With r²SCAN, we obtain for intermetallic TiAl (space group C2/m, monoclinic) a volume per atom of 16 Å³ per atom. Calculations on Zr4GaSi2Te4 (space group P2/m, monoclinic) (non-spin-polarized) with r²SCAN yield a volume per atom of 26 Å³ per atom. Calculations on NiSiF6 (space group R-3, rhombohedral) with r2SCAN+U+rVV10 yield a volume per atom of 10 Å³ per atom. Calculations on the thorium aluminum carbide ThAl4C4 (space group I4/m, tetragonal) with HSE06 yield a calculated minimum direct energy gap of 0.84 eV and a calculated SOC-corrected band gap of 0.35 eV. With r²SCAN, we obtain for LiMg6Zn3Be3ScS14 (space group Pm) a formation energy of -1.4 eV per atom. Calculations on BiAg7C32N24 (space group Cm, monoclinic) with r2SCAN+D4 yield a crystallographic density D_x of 2.87 g cm⁻³ and an energy above the convex hull of competing phases of 539 meV per atom. With r²SCAN, we obtain for LaSiO3F (space group P-62c, hexagonal) a net spin moment of 0.0 μ_B/atom. Calculations on Ti20Ga9Sn6 (space group P63/mcm) with r²SCAN yield a crystallographic density D_x of 6.32 g cm⁻³, an energy above the convex hull of competing phases of 31 meV per atom, a cohesive energy (E_coh) of 4.44 eV per atom and a DOS at the Fermi level of 0.55 per eV per atom. Calculations on Ir3PtSb4 (space group P63/mmc) with r²SCAN yield a net spin moment of 0.0 μ_B/atom. With r²SCAN, we obtain for Sc2ON(10-17) surface (space group R-3m, rhombohedral) a work function of 2.6 eV. With r²SCAN, we obtain for the calcium gadolinium gold oxide Ca8Gd15AuO32 (space group C2/m, monoclinic) a modulus of elasticity in shear of 42 GPa and a Young's modulus (Y) of 111 GPa. With r²SCAN, we obtain for a (11-26) slab of titanium oxide Ti3O (space group P312, trigonal) an E_surf of 2.2 J/m². With HSEsol, we obtain for Tl2TiO3 (space group P-1) a volume per atom of 19 Å³ per atom. Calculations on the cerium nitride Ce3N4 (space group I-43d, cubic) with HSE06 yield a calculated minimum direct energy gap of 2.56 eV, a crystallographic density D_x of 7.96 g cm⁻³ and an energy above the convex hull of competing phases of 96 meV per atom. Calculations on Ni2Co3Te8 (space group P-3m1) with r²SCAN yield a volume per atom of 21 Å³ per atom. With r2SCAN+rVV10, we obtain for the potassium yttrium zinc phosphide KYZn4P4 (space group P-3m1, trigonal) a formation energy of -0.7 eV per atom. With r²SCAN, we obtain for the molybdenum aluminum silicide MoAlSi (space group Fdd2, orthorhombic) a transport spin polarization (negative if minority spins dominate) of 0.00 %, a lowest plasma frequency ω_p along any direction of 2.97 eV, an ω_p (maximum over directions) of 3.67 eV, a resistivity scaling figure of merit ρ_0 × λ of 15.5 10⁻¹⁶ Ω m², a best-axis ρλ product of 13.4 10⁻¹⁶ Ω m² and a highest ρλ among the transport axes of 19.1 10⁻¹⁶ Ω m². Calculations on the vanadium molybdenum oxide V2MoO7 (space group P-1, triclinic) with r2SCAN+U yield a volume per atom of 12 Å³ per atom. Calculations on NiZr2Si4SbTe (space group P4mm, tetragonal) with r²SCAN yield a crystallographic density D_x of 5.92 g cm⁻³, an energy above the convex hull of competing phases of 11 meV per atom, a cohesive energy (E_coh) of 5.03 eV per atom and a DOS at the Fermi level of 0.20 per eV per atom. Calculations on SrRb2XeO6 (space group Fm-3m, cubic) with r²SCAN yield a volume per atom of 16 Å³ per atom. With r²SCAN, we obtain for CsTa3WSi8N16 (space group P-6m2) a compression modulus of 96 GPa. Calculations on CrCuP2S6 (space group P21/c, monoclinic) with r2SCAN+rVV10 yield a crystallographic density D_x of 3.12 g cm⁻³, an energy above the convex hull of competing phases of -5 meV per atom and a cohesive energy (E_coh) of 3.85 eV per atom. Calculations on the (13-3) surface of Ni2PtSi6 (space group C2/c) (no spin) with r²SCAN yield a work function of 4.8 eV. Calculations on Ti2Al2N (space group R-3m) with r²SCAN yield a net spin moment of 0.0 μ_B/atom. Calculations on the potassium hafnium vanadium oxide KHf2V3O12 (space group R-3c, rhombohedral) with r²SCAN yield a compression modulus of 93 GPa. With r²SCAN, we obtain for LiTi3O4 (space group P-31m) a crystallographic density D_x of 4.30 g cm⁻³, an energy above the convex hull of competing phases of 115 meV per atom, a cohesive energy (E_coh) of 6.10 eV per atom and a DOS at the Fermi level of 0.29 per eV per atom. Calculations on a (11-1) slab of lithium zinc aluminum selenide Li16Zn8Al16Se39 (space group P1, triclinic) with r2SCAN+rVV10 yield an E_surf of 0.7 J/m². With r²SCAN, we obtain for Zr5CN4 (space group R-3m, rhombohedral) a modulus of elasticity in shear of 174 GPa and a Young's modulus (Y) of 425 GPa. Calculations on ThTaMoO6 (space group P21/c) with r2SCAN+U+rVV10 yield a net spin moment of 0.0 μ_B/atom. Calculations on monoclinic Bi2Rh(11-1) surface with r2SCAN+rVV10 yield a work function of 4.1 eV. With r2SCAN+rVV10, we obtain for B3Se2S (space group P-3m1, trigonal) a compression modulus of 54 GPa. Calculations on ZnMg2TeSe2 (space group Imm2, orthorhombic) with r2SCAN+rVV10 yield a compression modulus of 51 GPa.